When a (1 1 1̄)-oriented surface of monoclinic Co1 La4 Sn1 (space group C2/m) (spin polarization neglected) is calculated with PBEsol, the WF is 2.57 eV. We ran HSE06 on hexagonal O9 Rb2 Si3 Ti1 (space group P6₃/m) and found that its calculated band gap is 5.12 eV. When monoclinic Cs2 F7 Re1 (space group C2/c) is calculated with r2SCAN, the formation enthalpy is -2.77 eV per atom. We ran Boltzmann equation in r²SCAN+rVV10 on HfSeS (space group P3m1) and found that its relative coherence contribution to the lattice thermal conductivity at 300 K (BTE, r2SCAN) is 0.49 %, its lattice thermal conductivity anisotropy ratio κ_max/κ_min at 300 K (BTE, r2SCAN) is 6.07, its κ_lat along the lowest-conductivity axis (T = 300 K, r2SCAN+rVV10) is 2.39 W m⁻¹ K⁻¹, its r2SCAN+vdW average phonon linewidth-to-frequency ratio at 300 K is 3.1 % and its BTE-calculated mean phonon thermal conductivity κ_ph at 300 K using the r²SCAN functional is 10.46 W m⁻¹ K⁻¹. When triclinic Cu5 Ge4 Na2 O14 (space group P1̄) is calculated with r²SCAN+U, the B_0 is 54 GPa. As measured, FeSi (P213) has a linear thermal expansion coefficient of 13 10⁻⁶/K (298 K). We ran r²SCAN, quasi-harmonic to first order on B20 FeSi and found that its mean linear thermal expansion coefficient at 300 K from r2SCAN is 8.4 ppm/K, its r2SCAN average linear TEC in the range 300–1000 K is 9.3 ppm/K, its r2SCAN Grüneisen parameter γ at 300 K is 1.45 and its thermal pressure coefficient αK_T at 300 K calculated with r²SCAN is 4.70 MPa/K. When the (111) surface of HfSi (space group Cmcm) is calculated with r2SCAN, the surface formation energy is 1.60 J/m2. We ran r²SCAN+rVV10, from the Fermi surface on tetragonal Co1 Ge2 Zr1 (space group P4/nmm) and found that its average plasma frequency ω_p is 3.97 eV. When monoclinic Cr2 K2 Mn1 S6 (space group C2/m) (temperature: 300, mass of: K, mass: 137.3) is calculated with Boltzmann equation in r²SCAN, with K's mass set to 137.3 (remark: without scattering by spins), the b-axis lattice thermal conductivity at 300 K (BTE, r2SCAN) with the atomic mass of one element changed is 5.87 W m⁻¹ K⁻¹ and the κ_ph ∥ c (300 K, phonon BTE, DFT-r2SCAN, modified mass for one element) is 1.75 W m⁻¹ K⁻¹. We ran r2SCAN on La3Ag2Zn2Si4 (space group Immm) and found that its calculated density is 6.23 g/cc, its decomposition energy ΔE_d (compound minus competing phases) is 19 meV per atom, its cohesive energy of the solid is 4.17 eV per atom and its D(E_F) is 0.48 per eV per atom. When CuAu-ordered CuInS₂ (space group P4̄m2) is calculated with AMSET without the carriers' screening of phonons (r²SCAN's bands fitted to HSE06's, with spin-orbit coupling), the μ_e (AMSET, 600 K) is 206 cm²/(V s), the n-type PF_max at 600 K calculated with AMSET is 6.9 μW/(cm K²), the Seebeck coefficient calculated with AMSET at 600 K and an electron concentration of 10¹⁹ cm⁻³ is -171 μV/K, the peak n-type ZT at 600 K with an assumed lattice thermal conductivity is 0.32, the AMSET electron mobility along the second-best axis at 600 K is 200 cm²/(V s) and the electron POP scattering rate at 600 K (undoped crystal) is 44.2 per ps. When triclinic Eu1 La1 Nb1 O6 Sr1 (space group P1̄) is calculated with r2SCAN, the calculated density is 6.32 g/cc, the decomposition energy ΔE_d (compound minus competing phases) is 28 meV per atom and the cohesive energy of the solid is 6.42 eV per atom.